Calculated properties

Task: estimate the GGA-PBEsol result for the C54 TiSi2(001) / 4 atomic planes of bcc Mo(110) / C54 TiSi2(001) junction (listed from the bottom up, matched at 4:11:4 surface cells, strained by up to 2.6%, each crystal's close-packed rows turned from the last one's by 13° then 13°, with a the shortest axis and c the longest) (remark: the same calculation in r2SCAN missed its lab check; an idealized interface).
Answer: Wad of the Mo/upper TiSi2 interface 4.33 J m⁻²